Computed values

Calculations on YAB (YAl3B4O12) [R32] (at 12 GPa) with HSE06 hybrid DFT yield an electron band mass of 1.82 m₀.
With HSE06+D3(BJ), we obtain for C10Br8N2 [P21/c] (at 1 GPa) an electron band mass of 2.03 m₀.
Calculations on boron nitride [P-6m2] (+2% uniaxial strain along [1-100]) with HLE16 (remark: doubtful) yield an electron band mass of 1.41 m₀.
With SCAN, we obtain for KIrS2 [P63/mmc] an electron band mass of 0.42 m₀.
Calculations on C11H20P2O3 [P1] with r2SCAN+D3(BJ) (remark: doubtful: the cell isn't fully relaxed) yield an electron band mass of 5.10 m₀.
With HSE06 hybrid DFT, we obtain for NaAlSe2 [I-42d] an electron band mass of 0.23 m₀.
With HSE06+D3, we obtain for γ-glycine (C2H5NO2) (at 2 GPa) an electron band mass of 2.08 m₀.
Calculations on LuScH4F2 [I4/mmm] (on the lattice of LuAlH4F2) with r2SCAN meta-GGA yield an electron band mass of 0.65 m₀.
With r2SCAN meta-GGA, we obtain for HgCd4SSe4 [R3m] an electron band mass of 0.06 m₀.
With optB88-vdW, we obtain for Mo4Te5S3 [Cm] an electron band mass of 0.68 m₀.
With GLLB-SC, we obtain for Rb2GeClBr5 [I4mm] (+1.6% biaxial strain in the (001) plane) an electron band mass of 0.54 m₀.
With DFT-LDA, we obtain for C6H4ClNO2 [P-1] (at 1.5 GPa) an electron band mass of 1.36 m₀.
With rev-vdW-DF2, we obtain for ZnSn3O4 [P4mm] an electron band mass of 0.47 m₀.
Calculations on LaLiCdAs2 [P3m1] with HSE06 hybrid DFT yield an electron band mass of 0.46 m₀.
With r2SCAN+D3(BJ), we obtain for SeS [P1] (+3% biaxial strain in the (001) plane) (remark: doubtful: it relaxed to a cell whose proportions differ from the given one's by over 8%) an electron band mass of 0.85 m₀.
Calculations on LiLa2AgO2Se2 [P-4m2] with r2SCAN meta-GGA yield an electron band mass of 0.33 m₀.
Calculations on Ga2TeS [R3m] (-1% uniaxial strain along [1-100]) with HSE06+D3 yield an electron band mass of 0.20 m₀.
With rVV10, we obtain for IBrCl2 [P-1] an electron band mass of 0.48 m₀.
Calculations on a 2D sheet of indium(III) bromide with r2SCAN meta-GGA yield an electron band mass of 0.70 m₀.
Calculations on Cs2InBiI6 [R3] (+0.75% shear strain between [1-100] and [0001]) with optB88-vdW (remark: doubtful: the result may have an error that comes from the set-up or the analysis) yield an electron band mass of 0.14 m₀.
With r2SCAN meta-GGA, we obtain for C10H8BrN3O2 [P21/m] (-2% biaxial strain in the (001) plane) (remark: doubtful) an electron band mass of 7.84 m₀.
Calculations on C6Br4O6Ru2 [C2/m] with rVV10 (remark: doubtful) yield an electron band mass of 3.25 m₀.
Calculations on iron disilicide [Cmce] (-3% biaxial strain in the (100) plane) with TASK yield an electron band mass of 5.91 m₀.
Calculations on 3R-LaCuO2 (-0.8% biaxial strain in the (10-10) plane) with DFT (PBEsol) yield an electron band mass of 0.71 m₀.